Calculated properties

thermal ALD of ScSi on Sc/Si-terminated ScSi(010) (axes c < a < b) from Sc(N(CH3)2)3, then Si2H6, doses: 10 Pa for 2 s then 100 Pa for 10 s, with 5 s purges
functional: a mean-field microkinetic model on RPBE//rev-vdW-DF2 (worse than guessing on published processes)
remark: this model missed its lab check; the model has no silicide that is richer in Si; growth from the precursor alone may be false; the model has no sink for the precursor's carbon, so any that stays limits growth; saturation is unsure, as dense layers rebuild the surface; no growth of ScSi, with solid C favoured; that may be false, as this functional puts deposition too far uphill
net Sc gain per ALD cycle at a substrate temperature of 200 °C: 0.00 atoms/nm²
net Sc gain per ALD cycle at a substrate temperature of 300 °C: 0.00 atoms/nm²